First-principles data

When B substituting for Si at the coincidence interface of Si-terminated NiSi2(111) with O-terminated α-quartz SiO2(0001) (one solute atom per 0.88 nm², matched at 7:4 surface cells, rotated by 19.1°, SiO2 strained by 2.4% and 2.4%) is calculated with PBEsol (remark: the same calculation in r2SCAN missed its lab check; an idealized interface, with no sites tried inside the SiO2; the partner has distorted; the conductor would break within itself first; the bare oxygen-rich face may have a lower form), the Rice-Wang strengthening energy per solute atom (positive = strengthening, negative = embrittling), solute remaining on the NiSi2 surface is 0.25 eV.

When Ta at the coherent interface of Rh(111) with Ru(0001) (one solute atom per 0.75 nm², matched at 1:1 surface cells, rotated by 0°, Ru strained by -0.6% and -0.6%) is calculated with r2SCAN (remark: this method missed its lab check; an idealized interface, with no sites tried inside the Ru; the host has moments that may be an artifact; the conductor would break within itself first), the Rice-Wang change in cleavage work per impurity atom (negative when embrittling), impurity left on the Rh side of the cleaved interface is -0.57 eV and the W_sep(segregated) − W_sep(clean), solute on the Rh free surface is -0.12 J m⁻².

When Hf at the Cu/TiN coincidence phase boundary with (111) planes facing each other and Ti-terminated TiN (1 solute per 0.66 nm², 4:3 surface unit cell match, twist angle 30°, TiN strain -2.4% and -2.4%) is calculated with r2SCAN (remark: this method missed its lab check; an idealized interface, with no sites tried inside the TiN; the conductor would break within itself first), the Rice-Wang change in cleavage work per impurity atom (negative when embrittling), impurity left on the Cu side of the cleaved interface is -0.05 eV and the W_sep(segregated) − W_sep(clean), solute on the Cu free surface is -0.01 J m⁻².

We ran r2SCAN on Mn in place of Mo at the MoSi2(110) (tetragonal) / TaN(0001) (WC-type, Ta-terminated) coincidence interface (1 solute per 0.71 nm², 4:9 surface unit cell match, twist angle 0.1°, TaN strain 2.8% and 2.5%) (remark: this method missed its lab check; an idealized interface, with no sites tried inside the TaN; the host has moments that may be an artifact; the conductor would break within itself first) and found that its Rice-Wang strengthening energy per solute atom (positive = strengthening, negative = embrittling), solute remaining on the MoSi2 surface is -0.39 eV and its change in interfacial work of separation ΔW_sep per area, solute on the MoSi2 side after fracture is -0.09 J m⁻².

When Ru at the coincidence interface of Ir(111) with two sheets of graphene (solute coverage of one atom per 0.83 nm², surface unit cells matched 13:16, relative rotation 13.9°, -0.5% and -0.5% strain on graphene) is calculated with rev-vdW-DF2 (remark: the same calculation in r2SCAN missed its lab check; an idealized interface, with no sites tried inside the graphene), the Rice-Wang change in cleavage work per impurity atom (negative when embrittling), impurity left on the Ir side of the cleaved interface is 0.00 eV.

When Si at the Σ9 (114)[1-10] symmetric tilt grain boundary in fcc Cu (one solute atom per 1.08 nm²) is calculated with r2SCAN (remark: only its sign was checked against measurements), the change in Griffith work of interfacial separation per solute atom (Rice-Wang, negative if embrittling), solute kept at the site where cleavage finds it is -0.22 eV and the Δ(2γ_int), solute left at its as-cleaved site is -0.03 J m⁻².

We ran RPBE on H-segregated Ru(0001)/α-quartz SiO2(0001) coincidence interface, O-terminated (1 solute per 0.82 nm², 13:4 surface unit cell match, twist angle 13.9°, SiO2 strain -0.9% and -0.9%) (remark: the same calculation in r2SCAN missed its lab check; an idealized interface, with no sites tried inside the SiO2; includes a shift of the silica, which depends on the coverage; the fracture surfaces are metastable; the bare oxygen-rich face may have a lower form) and found that its Rice-Wang change in cleavage work per impurity atom (negative when embrittling), impurity left on the Ru side of the cleaved interface is 0.32 eV.

We ran RPBE on Ta solute at the CSL-matched Mo(110)‖Ti(0001) interface (A = 1.05 nm² per solute, coincidence lattice of 15:14 surface meshes, azimuthal rotation 0.4°, Ti strained by 1.4% and -0.6%) (remark: the same calculation in r2SCAN missed its lab check; an idealized interface, with no sites tried inside the Ti; the partner has distorted; the host has moments that may be an artifact) and found that its Rice-Wang change in cleavage work per impurity atom (negative when embrittling), impurity left on the Mo side of the cleaved interface is -0.09 eV.

We ran PBEsol on the Ti_Si substitution at the CSL Σ5 (310)[001] symmetric tilt boundary in CaF2-structured CoSi2 (1 solute atom per 0.89 nm²) (remark: not checked against measurements; the fracture surfaces are metastable) and found that its change in Griffith work of interfacial separation per solute atom (Rice-Wang, negative if embrittling), solute kept at the site where cleavage finds it is 0.50 eV.

When Sb-doped Σ5 (210)[001] symmetric tilt grain boundary of bcc Mo (1 solute atom per 0.89 nm²) is calculated with RPBE (remark: only its sign in r2SCAN was checked against measurements), the change in Griffith work of interfacial separation per solute atom (Rice-Wang, negative if embrittling), solute kept at the site where cleavage finds it is -1.82 eV.

When Co on Mo at the coincident-site interface of tetragonal MoSi2 (110) and β Si3N4 (0001) (1 solute per 0.53 nm², 3:1 surface unit cell match, twist angle 29.9°, Si3N4 strain 3.1% and 2.8%) is calculated with r2SCAN (remark: this method missed its lab check; an idealized interface, with no sites tried inside the Si3N4; the fracture surfaces are metastable), the Rice-Wang strengthening energy per solute atom (positive = strengthening, negative = embrittling), solute remaining on the MoSi2 surface is 0.56 eV and the change in interfacial work of separation ΔW_sep per area, solute on the MoSi2 side after fracture is 0.17 J m⁻².

We ran PBEsol on Ru-doped Σ9 (114)[1-10] symmetric tilt grain boundary of fcc Ir (1 solute atom per 1.25 nm²) (remark: only its sign in r2SCAN was checked against measurements; the parted cell's thin grains changed as it relaxed) and found that its solute-induced change in the work of separation per solute atom in the Rice-Wang model, lowest-energy site on either fracture surface (negative = embrittling) is -0.10 eV.